Computed values

Within r²SCAN, Pb$_{2}$Cs$_{2}$STe$_{2}$ (C2/m, No. 12) is found to have a calculated E$_{g}$^dir of 1.502 eV. Within r2SCAN+D3(BJ), an isolated sheet of SnHf$_{2}$S$_{6}$ (P$\bar{3}$1m, No. 162) (2L) is found to have a calculated E$_{g}$^dir of 1.444 eV. MoCa$_{2}$O$_{5}$ (C2, No. 5) was studied in HSE06, where its calculated E$_{g}$^dir equals 4.574 eV. Within HSE12, the (110) surface of Sc2InAlN4 (P4/mmm) (8.9 Å film) is found to have a calculated E$_{g}$^dir of 1.827 eV. Within MS-B86bl, an isolated sheet of PtHfS$_{4}$ (C2/m, No. 12) (2L) is found to have a calculated E$_{g}$^dir of 1.514 eV. Ag$_{2}$RaSiSe$_{4}$ (100) (I222, No. 23) (10.3-Å-thick slab) was studied in MVS (remark: doubtful: the cells may differ in a second way, such as a distortion that only some of them made, so their differences needn't come from the stated change), where its calculated E$_{g}$^dir equals 1.646 eV. Within r2SCAN+rVV10, CdFrI$_{3}$ (001) (C2/m, No. 12) (12.2-Å-thick slab) is found to have a calculated E$_{g}$^dir of 3.382 eV. Within rev-vdW-DF2, the (001) surface of Pb2PdCl6 (P21/c) (4.0 Å film) is found to have a calculated E$_{g}$^dir of 1.628 eV.